Simulation summary

Mo deposition on an Mo(110) substrate by thermal ALD with sequential exposures to Mo(CO)6 and then O3 (doses: 10 Pa for 2 s then 100 Pa for 10 s, with 5 s purges) was studied in a mean-field microkinetic model on rev-vdW-DF2 (worse than guessing on published processes) (remark: this model missed its lab check; the model has no sink for the precursor's carbon, so any that stays limits growth; saturation is unsure, as dense layers rebuild the surface; self-limited growth, with solid MoO2 favoured), where its net GPC (Mo, 100 °C) equals 2.6 atoms/nm².